crystal  system  theory  remark  avg. bond length of surface N (CN = 3) [Å]  average Bader charge on surface N atoms bonded to 3 cations [e]  avg. bond length of surface O (CN = 2) [Å]  average Bader charge on surface O atoms bonded to 2 cations [e]  avg. bond length of surface O (CN = 3) [Å]  average Bader charge on surface O atoms bonded to 3 cations [e]
a free-standing (101) film of 6 cation layers cut from rutile (P42/mnm) TiO2  2×1 cell, with 1 × (3 O replaced by 2 N) on each face per 50 Å² cell  r²SCAN+rVV10  not checked against measurements  1.89  -1.38  1.82  -1.08  1.94  -1.19